At the PBEsol on HSE06 geometries level, Au on Si's site next to interstitial H in diamond cubic Si [Fd-3m] (charge -1, spin 1/2, about C1 symmetry, nucleus: Si with 4 Si at 2.36 to 2.37 Å, 3.81 Å from the atom with the most spin) (remark: the isotropic part lacks core polarization) shows an isotropic hyperfine constant a(²⁹Si) of -25.7 MHz and an axial spin-dipolar term b of the ²⁹Si A-tensor (A∥ = a_iso + 2b) of -4.23 MHz.